An O atom (bonded to 2 In and 1 Ga; 2.39 Å from the defect) at interstitial H (charge +1; as a hydroxyl; nearest metals In at 2.6 Å, In at 2.7 Å, In at 2.7 Å, Zn at 2.8 Å and Ga at 3.2 Å) in amorphous phase of In-Ga-Zn-O with 2:1:1 cation stoichiometry was studied in DFT-r2SCAN (remark: not checked against measurements; a learned potential made the glass; without the cell's charged background, about 0.2 eV higher per unit of positive charge; with the core hole its sign may differ), where its initial-state chemical shift of the O 1s binding energy from its mean in the defect-free film equals 0.03 eV and its O 1s BE shift (initial state only, same atom, defective minus pristine) equals 0.33 eV.

Within HSE06-D3//r2SCAN+rVV10, O₂ adsorbed on the α-cristobalite SiO₂ (101) surface with 2.4 OSiMe3 nm⁻² and 2.4 OH nm⁻² (non-dissociative adsorption, θ = 0.61 nm⁻²) (remark: not checked against measurements; one of several forms of this termination; at best metastable, as a reacted form is lower in r2SCAN+rVV10) is found to have an E_slab+ads − E_slab − E_ads,free of -0.16 eV.

gaseous HfCl(NMe2)3⁻ (doublet, anion of: chlorotris(dimethylamido)hafnium) was studied in ωB97X-D3(BJ) (remark: the ion is at best metastable), where its d(Hf–Cl) equals 2.531 angstrom, its length of the shortest bond between central Hf and ligand N equals 2.076 angstrom, its maximum centre-to-ligand Hf–N distance equals 2.112 angstrom, its θ_min(Cl–Hf–N) equals 94 deg, its largest chlorine–hafnium–nitrogen bond angle equals 159 deg and its narrowest N–Hf–N angle equals 94 deg.

Within r2SCAN+rVV10, the reaction B-N + H2 → B-H + H-N of one molecule with one B-N bond in sp²-bonded amorphous phase of BN (for cleavage of one 1.48 Å bond selected for a low transition-state energy, where the attacked B has 3 N neighbors and the departing N has 3 B neighbors, with angles of 102° and 143° to the bond at that N) (remark: not checked against measurements; the glass is a bond-switching model) is found to have a pre-reactive complex energy relative to the separated reactants (free molecule and empty glass) of -0.18 eV.

Within PBEsol on rescaled r2SCAN geometries, a self-supporting film (orientation (111), thickness 4.04 nm) of NiSi₂ in Fm3̄m (39-atomic-layer slab, both surfaces Si-terminated, unrelaxed spacing of 0.78 Å to the subsurface Ni layer, T = 300 K, transport along [101̄]) (remark: not checked against measurements) is found to have a G_ball/W (ΔEF = -0.2 eV) of 22.3 G₀/nm, a G_ball/W (ΔEF = -0.1 eV) of 24.0 G₀/nm, a G_ball/W (ΔEF = +0.1 eV) of 28.2 G₀/nm and a G_ball/W (ΔEF = +0.2 eV) of 29.9 G₀/nm.

H₂ on Al-terminated θ-CuAl₂(001) with 8.2 preadsorbed CH₃ per nm² (supercell area of 1.46 nm²) was studied in rev-vdW-DF2, where its total net Bader charge summed over the adsorbate atoms equals 0.00 e, its Δφ on adsorption equals 0.00 eV and its upper end of the adsorbate's harmonic vibrational spectrum equals 4284 1/cm.

Within ωB97M-V/SMD//B3LYP-D4, the third transition state in the aqueous cleavage of the Ge-H bond of Ge(GeH3)F2-H (a cluster model of germanium) by F⁻ (3 further explicit waters, etchant at 1 mol/L, associative path; at this point: Ge-H breaks and 3 H transfers) is found to have a bond order (Wiberg) of the Ge–H linkage to the departing fragment of 0.42, an IAO-derived charge of the germanium center of 1.35 e and a charge of the departing H atom in the intrinsic atomic orbital basis of -0.24 e.

Within r2SCAN on r2SCAN+rVV10 geometries, a C atom (in C7H9; bonded to H and 2 C, and to Ru of the surface; C-C 1.43 to 1.45 Å, C-surface Ru 2.23 Å; one of 3 alike) of the adsorbed product of the step Ru(EtCp)2 → Ru(EtCp)* + EtCp* on Ru(0001), with a quarter layer of O in hcp hollows (2×2) (coverage 0.99 per nm²) (remark: the product may have lower forms) is found to have a ground-state q_Bader(C) of -0.15 e, a net Bader charge of the core-ionized carbon atom, core-hole charge included of -1.20 e, a screening electrons gained by the adsorbate with the core hole (Bader count, which overstates charge transfer) of 0.87 and a full span of initial-state C 1s XPS shifts within the set of like atoms (highest − lowest) of 0.08 eV.